Calculated properties

rev-vdW-DF2 predicts that Nb4CuAg (P4mm) (remark: doubtful: it includes the strain energy of another functional's geometry) has an energy of mixing from Nb2Cu and Nb2Ag in the P4/nmm structure of 10.31 meV/atom.